Computed values

## KNa2VO4 (space group I-42m)
HSE06 results
calculated band gap: 5.55 eV

## AgS2 (space group No. 205)
r2SCAN results
calculated band gap: 0.00 eV

## CaBN (space group No. 139)
r2SCAN results
calculated band gap: 0.00 eV

## alpha-tin(II) selenide
HSE06 results
calculated band gap: 1.04 eV
lab value: band gap = 0.88 eV (B29)